Calculated properties

hexagonal titanium diboride (P = 4 GPa) was studied in PBE, where its softest optical mode frequency at q = 0 (negative if unstable) equals 522.0 1/cm.
Within PBE, ScInN2 [R-3m] (+1% biaxial strain in the (0001) plane) is found to have a softest optical mode frequency at q = 0 (negative if unstable) of 95.07 1/cm, a mean electronic dielectric constant ε∞ of 10.09 and a n∞ (orientational average) of 3.177.
gallium phosphide (GaP) [P63mc, #186] (using the GaAs cell parameters) was studied in PBEsol+D3(BJ), where its softest optical mode frequency at q = 0 (negative if unstable) equals 81.56 1/cm.
Ga3InSe3S [P3m1, #156] (under biaxial strain of +1% in the (0001) plane) was studied in PBE+D3(BJ), where its softest optical mode frequency at q = 0 (negative if unstable) equals 20.30 1/cm.